Calculated properties

| formula | symmetry | system | method | result |
|---|---|---|---|---|
| ZnSnN2 (zinc tin nitride) | R3m | (11-20) surface, 6.8 Å thick layer | DFT (PBE) | mean distance to the nearest neighbour 1.998 Å; distance between the film's outermost nuclei 5.306 Å; shortest distance between two atoms 1.941 Å |
| ScSbSe2Te | R3m | isolated sheet, 3L | PBE+D3(BJ) | mean distance to the nearest neighbour 2.799 Å; height between the outermost atoms 25.98 Å; mean spacing of the layers 9.597 Å |
| ordered Sc0.5Al0.5N | R3m | (11-20) surface, 8.1 Å thick layer | DFT-LDA | mean distance to the nearest neighbour 1.896 Å; distance between the film's outermost nuclei 6.713 Å; shortest distance between two atoms 1.804 Å |
| RhO2 | P42/mnm | (100) surface, 6.7 Å film | DFT (PBEsol) | mean distance to the nearest neighbour 1.934 Å; distance between the film's outermost nuclei 6.244 Å; shortest distance between two atoms 1.922 Å |